Simulation summary

crystal; space group; case; method; remark; result; experiment
monoclinic Ba₂CN₂Cl₂; C2/m; -; SG4; -; atomic volume 24.1 Å³ per atom; -
AgGaGeSeS3; P1; -; DFT (r2SCAN); -; atomic volume 23.6 Å³ per atom; -
cubic ScZr₃O (scandium zirconium oxide); Pm3̄m; -; r2SCAN+rVV10; -; formation enthalpy -1.21 eV per atom; -
rhombohedral ordered GeS₀.₃₇₅Se₀.₁₂₅Te₀.₅; R3̄m; -; rev-vdW-DF2; -; theoretical band gap 0.18 eV; -
tetragonal Pt-Mn compound PtMn; P4/mmm; -; rev-vdW-DF2+SOC; doubtful: the run may have ended in a false, metastable or unconverged electronic or spin state; "D(E) averaged from about 0.4 eV below to about 0.4 eV above E_F 0.605 states/eV per atom; highest spin magnetic moment among all atomic sites 3.580 μB"; ordered moment = 4.3 μB (for Mn, neutron diffraction)
Sb2SO6; C2/c; -; DFT (LDA); doubtful: it relaxed to a cell whose proportions differ from the given one's by over 8%; formation enthalpy -1.47 eV per atom; -
monoclinic ordered Ta₃ZnGa₀.₅Al₁.₅; C2; -; DFT (LDA); doubtful: it includes the strain energy of another functional's geometry; energy of mixing ΔE_mix (reference states: Ta₂ZnAl and Ta₂GaAl, both in space group Amm2) -14.09 meV atom⁻¹; -
monoclinic PtSeS; P2/m; -; rVV10; -; "avg. distance from S to its 3 NNs 2.436 Å; avg. distance from Se to its 3 NNs 2.562 Å"; -
rhombohedral ordered Sr₀.₅Ca₀.₅S; R3̄m; ε_biax = +1% in the (101̄0) plane; PET-MAD-S 1.6 (machine-learned potential); -; atomic volume 25.7 Å³ per atom; -
HfTiO; P3m1; -; DFT (LDA); -; atomic volume 13.2 Å³ per atom; -
Pd3FeAg2; P4/mmm; -; DFT (r2SCAN); -; "D(E) averaged from about 0.2 eV below to about 0.2 eV above E_F 0.445 states/eV per atom; spin polarisation in the vicinity of the Fermi level -40.95 %; highest spin magnetic moment among all atomic sites 3.463 μB"; -
rhombohedral ordered In₀.₈Ga₀.₂As₀.₆Sb₀.₄; R3m; -; DFT (LDA); doubtful: it includes the strain energy of another functional's geometry; formation enthalpy -0.11 eV per atom; -
Rb2NaLiTe2; P-4m2; -; hybrid DFT (HSE06); -; theoretical band gap 3.04 eV; -
Ga2Se2Te; I41md; -0.5% uniaxial strain along [001]; DFT-PBEsol; without LO-TO splitting; top zone-centre optical mode 283 cm-1; -
tetragonal W-Pt-Cu compound WPt₂Cu; P4/mmm; ε_biax = +0.75% in the (100) plane; DFT-PBEsol; -; softest optical mode frequency at q = 0 (negative if unstable) 98.35 cm-1; -
hexagonal ZnS; -; -; DFT (r2SCAN); -; "Tr(κ_L)/3 at 300 K 37.86 W/m·K; lattice thermal conductivity perpendicular to the c axis at 300 K 37.98 W/m·K; c-axis lattice thermal conductivity at 300 K 37.62 W/m·K; average κ_L at 300 K (isotopically pure) 41.97 W/m·K"; "ZnS (cubic, F-43m): thermal conductivity = 27 W/(m K) (single crystal, undoped); ZnS (sphalerite, F-43m): thermal conductivity = 26.6 W/(m K); ZnS (wurtzite, P63mc): thermal conductivity = 27 W/(m K) (in the basal plane)"